HISS run on interstitial O near the interface of amorphous HfO2 on amorphous SiO2, 3.4 Å into the amorphous HfO2 from interface 2, bonded to 2 O at charge +2, bonded to 4 Hf at charge -2 (remark: one site in one model; a metastable level in HSE06; not converged with the cell's size; its depth differs with its charge; the same calculation in HSE06 missed its lab check) finished: +2/+1 CTL referenced to the VBM of amorphous HfO2 = 1.75 eV